{"formula": "Si-terminated CoSi₂(111)/β-Si₃N₄(0001) coincidence interface with W on the Co site", "case": "Γ = 1/0.49 atoms/nm², 4:1 interface supercell, twisted by 0°, Si₃N₄ lattice strained -1.2% and -1.2%", "xc": "PBEsol", "remark": "not checked against measurements; an idealized interface, with no sites tried inside the Si3N4; depends on the coverage, as the cell is narrow", "segregation energy from its most stable form, off the lattice sites beside an empty Co site, in bulk CoSi2 (negative if bound) (most stable site) [eV]": -1.00}
{"formula": "Ti substituting for Co at the coincidence interface of Si-terminated CoSi2(111) with Ta-terminated WC-type TaN(0001)", "case": "substituting for Co 1.5 Å from the interface plane, one solute atom per 0.86 nm², matched at 7:12 surface cells, rotated by 10.9°, TaN strained by -2.2% and -2.2%", "xc": "r²SCAN", "remark": "not checked against measurements; an idealized interface, with no sites tried inside the TaN", "segregation energy from its most stable form, off the lattice sites beside an empty Co site, in bulk CoSi2 (negative if bound) [eV]": -0.71}